RPBE predicts that P at the Σ9 (221)[1-10] symmetric tilt grain boundary in fcc Ir (1.13 solute atoms per nm²) (remark: the same calculation in r2SCAN missed its lab check) has a segregation energy from its most stable site in bulk Ir (negative if bound) (most stable site) of -1.92 eV.